First-principles data

At the r2SCAN level, a Ga atom (with a share of the trapped electrons; neighbours O at 1.89, 1.90 and 1.90 Å; nearest metal Zn at 2.42 Å; 1.62 Å from the defect) at an O vacancy (charge 0; the missing O was bonded to 1 Ga and 3 Zn; nearest metals Zn at 1.6 Å, Ga at 1.6 Å, Zn at 2.4 Å, Zn at 2.4 Å and Ga at 3.2 Å) in amorphous GaZnO_x (Ga/Zn = 1/5) (remark: not checked against measurements; a learned potential made the glass; with the core hole its sign may differ) shows an initial-state Ga 1s core-level binding energy shift relative to the Ga average in the defect-free film of 0.12 eV and an initial-state ΔBE(Ga 1s) vs. the same atom without the defect of -0.11 eV.
According to PBEsol ΔSCF on r²SCAN+rVV10 geometries, a Si atom (bonded to H and 3 C) of intact adsorbed SiHMe3 on clean Si0.5Ge0.5(100)-p(2×2) with buckled dimers (coverage 0.82 per nm²) (remark: its lab check passed, but had no case like this; one random arrangement of the alloy; less sure, as electrons probably drifted into a level that the hole pulls down) has a Si 2p3/2 BE (vs. E_vac of the adsorbate-free surface, one-point calibration to experiment) of 105.70 eV and an E_B(Si 2p3/2) − E_B(substrate Si 2p3/2) of 1.40 eV.
According to HISS, In on Hf's site next to interstitial H in monoclinic HfO2 (P21/c) (net spin 1 μB at charge +1 and 0 μB at charge 0) (remark: the host itself traps this carrier about as well; this method missed its lab check) has an ε(+/0) − E_v of 0.86 eV and a donor ionization energy (+/0) of 5.72 eV.
At the r²SCAN+rVV10 level, 4H-SiC(000-1)–H (one H per topmost C) after I substitution at 6.1 sites per nm² (0.98 nm² cell) (remark: on the hexagonally stacked one of this polytype's two terraces; this method missed its lab check on level shifts) shows a change in vacuum level on surface modification, aligned to the potential in the slab interior of 1.33 eV.
According to RPBE, a single Ir adatom on Al(111) under 3% of biaxial compression (remark: the same calculation in r2SCAN+rVV10 missed its lab check on metal adatoms) has an adatom binding energy relative to the free atom (negative = bound) of -6.092 eV.
According to LDA, ZrSSe on SnSe2 with the S plane at the interface (S-Zr-Se upward), AbC AbC stacking (sites lettered from the bottom, anions in capitals, strained to a common lattice) (remark: not checked against measurements) has a vdW gap d_vdW (atomic plane to atomic plane) of 2.845 angstrom, an electrostatic potential difference (vacuum above minus vacuum below) of -52.1 mV, a frequency of the shearing vibration between rigid layers of 15.7 cm-1 and an interlayer breathing mode frequency in the rigid-layer approximation of 34.4 cm-1.
According to HSE06, Fe_Ga-Ca_Ga in hexagonal GaN (charge 0, spin 2, about Cs symmetry, nucleus: Ga with 4 N at 1.93 to 1.98 Å, 3.13 Å from the atom with the most spin, mean of 2 alike) has a nuclear quadrupole coupling constant (NQCC) of gallium-69 of 13.5 MHz, a nuclear quadrupole coupling asymmetry η of 0.15, an integrated spin magnetization in the atom's Voronoi volume of 0.005 electrons, a s contribution to the site's PAW-sphere spin magnetisation of 0.002 electrons, a l = 1 component of the spin population in the atom's PAW sphere of 0.002 electrons and a N_d↑ − N_d↓ in the atom's PAW sphere of 0.001 electrons.
At the r2SCAN level, an O atom (bonded to 1 In and 2 Zn; 3.95 Å from the defect) at an O vacancy (charge 0; the missing O was bonded to 2 In, 1 Ga and 1 Zn; nearest metals In at 1.8 Å, Zn at 1.9 Å, In at 2.3 Å, Zn at 3.2 Å and Ga at 3.2 Å) in amorphous phase of In-Ga-Zn-O with 1:3:2 cation stoichiometry (remark: not checked against measurements; a learned potential made the glass; includes a lasting rearrangement of the glass; with the core hole its sign may differ) shows an initial-state O 1s core-level binding energy shift relative to the O average in the defect-free film of -0.65 eV and an initial-state ΔBE(O 1s) vs. the same atom without the defect of 0.06 eV.